DFT results

[HSE06 hybrid DFT] cubic GaAs, tungsten in an interstitial position (W_i), charge +1, spin 1/2, about C3v symmetry, nucleus: As with 4 Ga at 2.48 to 2.59 Å and 1 W at 2.78 Å, 2.78 Å from the atom with the most spin, mean of 3 alike: ⁷⁵As nuclear quadrupole coupling constant = 30.1 MHz, ηQ = 0.40, integrated spin magnetization in the atom's Voronoi volume = 0.050 electrons, p contribution to the site's PAW-sphere spin magnetisation = 0.024 electrons